According to r2SCAN, Ga<sub>2</sub>Au<sub>8</sub>Cu (space group C2/m, no. 12) has an interband part of Im ε(ω) at a photon energy of 3 eV of 9.7 and an interband part of Im ε(ω) at a photon energy of 5 eV of 5.4.
At the r2SCAN level, Rh<sub>2</sub>YB<sub>2</sub> (space group Fddd, no. 70) shows an interband part of Im ε(ω) at a photon energy of 3 eV of 13 and an interband part of Im ε(ω) at a photon energy of 5 eV of 8.5.